Calculated properties

PET-OMat-S (machine-learned potential) gives Sc3Cu2Al (space group P4/mmm) a lowest zone-center optical phonon frequency (negative if imaginary) of 95.78 cm⁻¹.

r²SCAN+D4 gives KClF6 (space group R-3, rhombohedral) a lowest zone-center optical phonon frequency (negative if imaginary) of 71.15 cm⁻¹, a relative permittivity ε_r (electronic contribution, averaged over directions) of 2.507, an isotropically averaged refractive index n(λ → ∞) of 1.583 and an extraordinary minus ordinary refractive index of 0.034.

PET-MAD-S 1.6 (machine-learned potential) predicts that ordered YSc0.5In0.5N2 (space group P4/mmm, tetragonal) (ε_biax = -1.5% in the (001) plane, all other strains zero) has a lowest zone-center optical phonon frequency (negative if imaginary) of -101.0 cm⁻¹.

HSE06 predicts that CoIrMnGe (space group F-43m, cubic) (at 9 gigapascals) has a lowest zone-center optical phonon frequency (negative if imaginary) of 191.5 cm⁻¹.

MACE-MPA-0 (machine-learned potential) predicts that Sn7STe6 (space group R-3m, rhombohedral) has a lowest zone-center optical phonon frequency (negative if imaginary) of -40.42 cm⁻¹.

PBEsol gives ordered MnCo2Al1.5In1.5 (space group I4/mmm, tetragonal) a lowest zone-center optical phonon frequency (negative if imaginary) of 93.75 cm⁻¹.

PET-OMat-S (machine-learned potential) predicts that SnCeMg (space group I4/mmm, tetragonal) has a lowest zone-center optical phonon frequency (negative if imaginary) of 53.76 cm⁻¹.

PET-OMat-S (machine-learned potential) predicts that NiRh2Mg3 (space group Cmmm, orthorhombic) has a lowest zone-center optical phonon frequency (negative if imaginary) of 72.58 cm⁻¹.

PBEsol gives GaVO3 (space group R-3, rhombohedral) (at the lattice parameters of VAlO3) a lowest zone-center optical phonon frequency (negative if imaginary) of 38.39 cm⁻¹.

PBEsol predicts that CsRb2Au3 (space group P4/mmm) has a lowest zone-center optical phonon frequency (negative if imaginary) of 29.97 cm⁻¹.

r2SCAN predicts that RaSrSTe (space group R3m) (+3% uniaxial strain along [0001], other dimensions held) has a lowest zone-center optical phonon frequency (negative if imaginary) of 62.10 cm⁻¹, a relative permittivity ε_r (electronic contribution, averaged over directions) of 4.826, an isotropically averaged refractive index n(λ → ∞) of 2.197 and an extraordinary minus ordinary refractive index of 0.016.

r²SCAN+D3(BJ)-ATM predicts that ZnGa2GeO6 (space group R3, rhombohedral) has a lowest zone-center optical phonon frequency (negative if imaginary) of 127.7 cm⁻¹, a relative permittivity ε_r (electronic contribution, averaged over directions) of 4.023, an isotropically averaged refractive index n(λ → ∞) of 2.006 and an extraordinary minus ordinary refractive index of -0.030.

r2SCAN predicts that NbYMg2O6 (space group R3, rhombohedral) has a lowest zone-center optical phonon frequency (negative if imaginary) of 173.6 cm⁻¹, a relative permittivity ε_r (electronic contribution, averaged over directions) of 4.029, an isotropically averaged refractive index n(λ → ∞) of 2.007 and an extraordinary minus ordinary refractive index of -0.047.

PBEsol gives AlZr2 (space group I4/mcm, tetragonal) (+4.5% strain along [100], no Poisson relaxation) a lowest zone-center optical phonon frequency (negative if imaginary) of 69.98 cm⁻¹.

PBEsol predicts that Nb3N (space group P-6m2, hexagonal) (at the lattice parameters of Re3N) has a lowest zone-center optical phonon frequency (negative if imaginary) of -144.3 cm⁻¹.

LDA predicts that AuPdZr4 (space group I422, tetragonal) has a lowest zone-center optical phonon frequency (negative if imaginary) of 94.08 cm⁻¹.

PET-OMAD-S (machine-learned potential) gives AlIn2Lu (space group P4/mmm, tetragonal) a lowest zone-center optical phonon frequency (negative if imaginary) of 82.82 cm⁻¹.

vdW-DF3-opt1 gives ordered In0.25Ga0.75Te0.5S0.5 (space group P3m1, trigonal) (at 3 gigapascals) a lowest zone-center optical phonon frequency (negative if imaginary) of 29.21 cm⁻¹.

PBEsol gives Ba2N2H (space group C2/c, monoclinic) (ε_biax = +2% in the (001) plane, all other strains zero) a lowest zone-center optical phonon frequency (negative if imaginary) of 54.19 cm⁻¹.

r²SCAN+D3(BJ) predicts that Sn2ZrS6 (space group C2/m, monoclinic) has a lowest zone-center optical phonon frequency (negative if imaginary) of 36.25 cm⁻¹.

r2SCAN predicts that Fe7Pd (space group R-3m) has a lowest zone-center optical phonon frequency (negative if imaginary) of 133.3 cm⁻¹.

MACE-MPA-0 (machine-learned potential) predicts that V2W4CN (space group P-3m1, trigonal) has a lowest zone-center optical phonon frequency (negative if imaginary) of -60.84 cm⁻¹.

MACE-MPA-0 (machine-learned potential) gives KNaTl2Br4 (space group P2/m) a lowest zone-center optical phonon frequency (negative if imaginary) of 25.75 cm⁻¹.

HSE06 gives W5Ta (space group Cmmm, orthorhombic) (at 1.5 gigapascals) a lowest zone-center optical phonon frequency (negative if imaginary) of 157.6 cm⁻¹.